crystal  space group  method  hydrogenic donor ionization energy ED [meV]  donor Bohr radius [angstrom]  effective static dielectric constant seen by a point charge
Na4YSb3Te8  P4332  r2SCAN  2.3  45.6  66.0
In₂ZnSe₄  Fd3̄m  r2SCAN+rVV10  5.0  98.1  14.6
double perovskite ScBa₂SbO₆  -  r2SCAN  28.25  12.4  20.2
GaBAs₂  I4̄2d  r2SCAN  29.5  19.8  12.1
CsBaBiTeO6  F-43m  r2SCAN  3.1  54.7  42.7
Ga₂ZnGeAs₄  I4̄2m  r2SCAN+rVV10  3.6  142.6  14.0
Zn3BN3  P63/mmc  r2SCAN  30.5  21.5  10.8
Ga₄ZnCdSe₄S₄  P4̄2m  r2SCAN  33.1  23.3  9.4